an NbOI2-type monolayer of NbOI2, at +2% biaxial strain, relaxed from a polar start
functional: r²SCAN+rVV10
remark: this method missed its lab check
polar displacement of the metals along the metal-oxygen chain axis: 0.182 Å

2D NbOCl2 (monolayer, NbOI2 prototype), after relaxation of an initially polar structure
functional: LDA
remark: the same calculation in r2SCAN+rVV10 missed its lab check
polar displacement of the metals along the metal-oxygen chain axis: 0.061 Å

2D NbOBr2 (monolayer, NbOI2 prototype), after relaxation of an initially polar structure
functional: r²SCAN+rVV10
remark: this method missed its lab check
polar displacement of the metals along the metal-oxygen chain axis: 0.112 Å